crystal, case, theory, remark, d(C–Cu) of the new bond in the product [Å]
(001) facet of CuCl₂, "ligand transfer Cl* + Al(CH3)3 → CH3* + AlCl(CH3)2, which hands CH3 to a top Cu atom (originally bonded to 4 Cl), 1.67 nm² cell", r²SCAN+rVV10, a lower magnetic state may exist; its electronic state is in doubt, 1.96